Computed values

tetragonal LaPbAlTiO6 (P4_2/mmc); SCAN (remark: doubtful); average electron effective mass: 1.48 m_e
tetragonal KTl2AsO4 (I-42m); DFT (PBEsol); average electron effective mass: 0.51 m_e
tetragonal ScSnSe2I (I-4m2); DFT (r2SCAN); average electron effective mass: 0.22 m_e
zinc-blende InP, under biaxial strain of -2% in the (001) plane; DFT (PBE); average electron effective mass: 0.04 m_e; vs experiment: unstrained InP (F-43m): electron mass 0.077 m_e (at Γ)
rhombohedral Cs2FI (R-3m); vdW-DF-cx; average electron effective mass: 0.39 m_e
trigonal CaMg2Bi2 (P-3m1); DFT (PBEsol); average electron effective mass: 0.04 m_e
triclinic ordered MgSn0.25Ge0.25Si0.5O3 (P1), under biaxial strain of +1% in the (100) plane; DFT-LDA; average electron effective mass: 0.47 m_e
rhombohedral LiNbMoO6 (R3); DFT (PBE) (remark: doubtful); average electron effective mass: 1.61 m_e